{"compound": "HCOOH on unpassivated, bare Co(0001)", "system": "intact molecule, surface coverage 1.19 nm^-2", "method": "vdW-DF2", "remark": "the same calculation in r2SCAN+rVV10 missed its lab check", "adsorbate binding energy Eb (more negative = stronger binding) [eV]": -0.42}